Calculated properties

DFT (r2SCAN) gives Ba2PdAgAl6 [R-3m] a colour CIELAB (L*) of 79, a colour CIELAB (a*) of 0.00, a colour CIELAB (b*) of -1 and a colour CIELAB (C*) of 1.
DFT (r2SCAN) predicts that ZnNi6La12 [Im-3] has a colour CIELAB (L*) of 81, a colour CIELAB (a*) of 0.00, a colour CIELAB (b*) of 5 and a colour CIELAB (C*) of 5.
DFT (r2SCAN) predicts that TlGd2 [P63/mmc] has a colour CIELAB (L*) of 74, a colour CIELAB (a*) of 0.00, a colour CIELAB (b*) of 7 and a colour CIELAB (C*) of 7.
DFT (r2SCAN) predicts that Pd2ThY [Amm2] has a colour CIELAB (L*) of 75, a colour CIELAB (a*) of -1, a colour CIELAB (b*) of 5 and a colour CIELAB (C*) of 5.